First-principles data

When AgBaN₂ [P4/mmm, tetragonal] is calculated with WC, the DOS near E_F (about ±0.2 eV) is 1.105 states/eV per atom, the Fermi velocity averaged over the Fermi surface is 3.019 10⁵ m/s, the Voigt–Reuss–Hill shear modulus is 26.99 GPa, the Young's modulus (Voigt–Reuss–Hill average) is 73.03 GPa, the elastic tensor component C11 is 180.2 GPa and the elastic tensor component C12 is 97.13 GPa.
We ran GGA-PBEsol on Au₃Hf₂Rh [P4mm, tetragonal] and found that its DOS near E_F (about ±0.2 eV) is 0.450 states/eV per atom, its Voigt–Reuss–Hill shear modulus is 38.85 GPa, its Young's modulus (Voigt–Reuss–Hill average) is 108.9 GPa, its elastic tensor component C11 is 202.7 GPa, its elastic tensor component C12 is 200.2 GPa and its elastic tensor component C13 is 137.6 GPa.
We ran GGA-PBEsol on PtLiAgSb [F-43m] (on the lattice of PtPdAgSb) and found that its DOS near E_F (about ±0.2 eV) is 0.285 states/eV per atom and its Fermi velocity averaged over the Fermi surface is 8.500 10⁵ m/s.
We ran HSE on InZn₃Zr₂ [Pmm2, orthorhombic] and found that its DOS near E_F (about ±0.2 eV) is 0.375 states/eV per atom, its Voigt–Reuss–Hill shear modulus is 71.64 GPa, its Young's modulus (Voigt–Reuss–Hill average) is 175.0 GPa, its polycrystalline Poisson's ratio ν (Hill average) is 0.221, its isotropic aggregate V_P is 5.205 km/s and its S-wave velocity of the polycrystalline material is 3.114 km/s.
When AuCuSn [I4/mmm, tetragonal] (uniaxially strained by +1.5% along [110]) is calculated with GGA-PBEsol, the DOS near E_F (about ±0.2 eV) is 0.295 states/eV per atom, the energy relative to the unstrained structure is 1.053 meV/atom and the uniaxial stress (tension positive) is 1.089 GPa.
We ran r²SCAN on Fe2Co2Al [R-3m] and found that its DOS near E_F (about ±0.2 eV) is 0.424 states/eV per atom, its spin polarization near E_F is -27.16 % and its largest single-site spin moment (m_max) is 2.854 Bohr magnetons.
When 1T-niobium(IV) selenide is calculated with optPBE-vdW, the DOS near E_F (about ±0.2 eV) is 0.645 states/eV per atom and the Fermi velocity averaged over the Fermi surface is 4.249 10⁵ m/s.
When AlV₂ [Cmcm, orthorhombic] is calculated with GGA-PBEsol, the DOS near E_F (about ±0.2 eV) is 0.891 states/eV per atom.